LDA run on Mn3Fe3Si2 in P-6m2 (remark: doubtful) finished: heat of formation = -0.30 eV atom⁻¹